Simulation summary

| Formula | Symmetry | Theory | Result |
|---|---|---|---|
| Ba2AlSi | #38 | DFT-r2SCAN | average Ba Bader charge 1.11 e; average Al Bader charge -0.07 e; average Si Bader charge -2.15 e |
| LiPt2CdGa2 | #164 | DFT-r2SCAN | average Li Bader charge 0.86 e; average Pt Bader charge -1.23 e; average Cd Bader charge 0.44 e; average Ga Bader charge 0.57 e |